Calculated properties

Al(111) [Fm-3m]/CsAuCl3(112) [I4/mmm] by r2SCAN+rVV10 → shortest interatomic distance across the interface 2.22 Å, interface dipole barrier -1.45 eV
Pb(111) on Si-ended La2SiO5(010) (X1 oxyorthosilicate structure) by r2SCAN+rVV10 → equilibrium interface separation deq 2.48 Å
Ti5Al2C3 [R-3m] by DFT (r2SCAN) → calculated bandgap 0.00 eV
Pt(100) [Fm-3m]/TlAlF4(001) [P4/mmm] by r2SCAN+rVV10 (remark: this method failed a lab check: work of separation) → separation work 0.731 J m-2
YMg(100) [Pm-3m]/Bi(0001) [R-3m] by r2SCAN+rVV10 → separation work 1.98 J m-2, shortest interatomic distance across the interface 2.96 Å, work function difference (YMg minus Bi) -1.11 eV
GaSb(111)A [F-43m]/WS2(0001) [P6_3/mmc] by r2SCAN+rVV10 → separation work 0.338 J m-2, shortest interatomic distance across the interface 3.33 Å, interface dipole barrier -0.295 eV
Pt2Si3(0001) [P6_3/mmc]/Ge(111) [Fd-3m] by r2SCAN+rVV10 → shortest interatomic distance across the interface 2.39 Å, interface dipole barrier -0.256 eV
Nb5Se4(110) [I4/m]/Ra(110) [Im-3m] by r2SCAN+rVV10 → separation work 1.05 J m-2, shortest interatomic distance across the interface 3.27 Å, work function difference (Nb5Se4 minus Ra) 1.37 eV
Al(100) [Fm-3m]/HfMo2(111) [Fd-3m], fit 4 by r2SCAN+rVV10 → separation work 4.52 J m-2, shortest interatomic distance across the interface 2.61 Å, work function difference (Al minus HfMo2) -0.358 eV
P4/nmm LaCuOSe(102) on Fm-3m GeTe(110) by r2SCAN+rVV10 → separation work 0.601 J m-2, shortest interatomic distance across the interface 2.53 Å, interface dipole barrier -0.813 eV
CuAl2(101) [I4/mcm] contact on Sr2Sn(001) [Pnma] by r2SCAN+rVV10 with HSE06 band edges (remark: this method failed a lab check: a barrier's change between two metals on one substrate) → barrier height ΦBn 0.428 eV, barrier height ΦBp 0.0994 eV
Hf3AlC [Cmcm], (010) surface by DFT (r2SCAN) → E_vac − EF 3.93 eV
Fm-3m Al(100) on P6222 CrSi2(10-10) by r2SCAN+rVV10 → shortest interatomic distance across the interface 2.43 Å
GaAs/In0.125Al0.4375Ga0.4375P heterojunction, pseudomorphic on GaAs(001) by HSE06 + SOC → conduction band offset of In0.125Al0.4375Ga0.4375P with respect to GaAs -0.00983 eV, valence band offset of GaAs with respect to In0.125Al0.4375Ga0.4375P 0.595 eV, calculated band gap of GaAs 1.30 eV, calculated band gap of In0.125Al0.4375Ga0.4375P 1.89 eV
2D heterostructure BiBrTe/CdPSe3 by r2SCAN+rVV10 → interlayer binding energy 12.0 meV/Å^2, interface spacing 3.64 Å, interfacial dipole step ΔV 0.0190 eV
Fm-3m Mg2Sn(110) on Pnma PbBi2S4(001), fit 3 by r2SCAN+rVV10 with HSE06 band edges → valence band offset of Mg2Sn with respect to PbBi2S4 2.01 eV, conduction band offset of Mg2Sn with respect to PbBi2S4 0.771 eV